In₂GaPAs₂ [P3m1], neutral In antisite on the As site (In_As) (next to 4 In), 24-atom cell, chemical potentials of the pure elements by PBEsol (remark: doubtful) -> defect formation enthalpy ΔH_f 1.68 eV
TiIrO₄ [Pmmm], neutral missing Ir atom (v_Ir) (site 2 of 2), 24-atom cell, chemical potentials of the pure elements by PBE -> defect formation enthalpy ΔH_f 3.55 eV